Calculated properties

G0W0@r2SCAN run on tetragonal BaWO4, start: r²SCAN finished: minimum direct G0W0 band gap (r2SCAN starting point) = 7.42 eV, r2SCAN-based G0W0 direct–fundamental gap difference = 0.06 eV
HSE (33% exact exchange) with PBEsol spin-orbit shift run on GaSb:Cd ([Cd] = 10^19.88 cm⁻³, growth temperature 700 °C, anion share 0.9) finished: E_A − E_V = 0.0128 eV
r2SCAN run on NaAgH2 in I-42d finished: V/N = 13.1 Å³ per atom
PBE run on CsLi3Pt6 in P-31m, (0001) surface finished: specific surface energy = 0.30 J/m²
r2SCAN+rVV10 run on FeIBr in P2221 finished: V/N = 32.8 Å³ per atom
PBE run on Cu/Cu(100) at +2% strain, 410 K and 0.02 ML/s finished: terrace migration barrier = 0.589 eV, step-down barrier E_down = 0.601 eV
r2SCAN run on Nb5Ga4 in P63/mcm finished: density ρ = 8.28 g cm⁻³, energy relative to competing phases = 16 meV atom⁻¹, cohesive energy E_c = 5.26 eV per atom, Fermi-level density of states = 0.37 per eV per atom
VASP (PBE) run on Ge(111) terminated with 2/3 CF3 and 1/3 Sb finished: surface grafting energy = 0.324 eV per site
VASP (PBE, half hole) run on surface of H3CO–Si(NH)–O–Si(O)–OCH3 dimer units finished: N(1s) core-electron binding energy shift = -1.65 eV, ΔE_B(Si 2p) of the right atom = 2.05 eV
r2SCAN run on LaMgSi in P4/nmm, (001) slab finished: specific surface energy = 0.86 J/m²
RPBE energies in a Boltzmann average over cells with 0 to 3 CO run on Pt3Sn/Re(0001) system at a strain of +1.5% and a temperature of 180 °C finished: fractional coverage of CO = 0.00 ML
PBEsol run on Ru2CrGe in Fm-3m finished: enthalpy of formation = -0.21 eV per atom
r2SCAN run on BaCa2N2 in P-3m1 finished: magnetic moment = 0.00 Bohr magnetons per atom
r2SCAN+rVV10 run on Sc2OsZn in Fm-3m, (111) slab finished: work function φ = 3.42 eV
HSE06, with the vacuum from r2SCAN+rVV10 run on Zr2Br6Cl in C2/m, (001) surface, against: TiO2 finished: HSE06 depth of the valence band maximum below the vacuum level = 5.47 eV, EA (HSE06) = 4.27 eV
r2SCAN run on B1 ThAs finished: density ρ = 9.38 g cm⁻³, energy relative to competing phases = -232 meV atom⁻¹, cohesive energy E_c = 6.01 eV per atom, Fermi-level density of states = 0.65 per eV per atom
optB86b-vdW run on TaTeSe in R3m finished: enthalpy of formation = -0.55 eV per atom
r2SCAN, averaged at 300 K run on SrCd2Br6 in C2/m finished: average hole effective mass = 2.49 m_0
r2SCAN+rVV10 run on K2BaTe2 in Pnma finished: density ρ = 3.67 g cm⁻³, energy relative to competing phases = 77 meV atom⁻¹, cohesive energy E_c = 3.31 eV per atom
r2SCAN run on ScTi in P4/mmm finished: V/N = 21.4 Å³ per atom
VASP (PBEsol) run on solid solution of 40% GaP in GaAs, doped to 10^18.7 cm⁻³ with Be and to 10^18 cm⁻³ with N (growth at 850 °C, anion share 0.7) finished: log₁₀(p/cm⁻³) = 18.70, supersaturation expressed as a chemical potential difference = 0.626 eV
r2SCAN+rVV10 run on CsYZnSe3 in Cmcm, (010) slab finished: VBM depth below vacuum = 3.14 eV
r2SCAN run on Ti3Pt11H2 in C222 finished: magnetic moment = 0.00 Bohr magnetons per atom
learned potential, on a structure that it relaxed and DFT didn't run on ScInSn in I41/amd, (001) slab finished: MLIP adsorption energy E_ads of H at the MLIP-relaxed geometry = 0.09 eV, MLIP adsorption energy E_ads of N at the MLIP-relaxed geometry = -0.98 eV, MLIP adsorption energy difference (H minus N) at MLIP-optimized geometries = 1.06 eV
r2SCAN run on TbSeS in P21/c finished: V/N = 21.7 Å³ per atom
r2SCAN+rVV10 run on PbZnTeO6 in P312 finished: magnetic moment = 0.00 Bohr magnetons per atom
r2SCAN run on CsBaRh4Ge4 in Cmmm, (010) slab finished: work function φ = 1.51 eV
Our DFT code (r2SCAN) run on solid solution of 10 mol% CdTe in ZnTe, Li-doped at a level of 10^20.7 cm⁻³, after growth at 1000 °C with anion share 1 finished: E_A − E_V = 0.0452 eV
r2SCAN run on La3Pd4 in R-3 finished: calculated band-gap energy = 0.00 eV
r2SCAN+rVV10 run on TlCd2Cl7 in R-3m finished: enthalpy of formation = -1.12 eV per atom
r2SCAN run on LiGaSi2N4 in Pm, (201) slab finished: specific surface energy = 1.86 J/m²
r2SCAN run on antiperovskite Tb3AlC finished: V/N = 23.6 Å³ per atom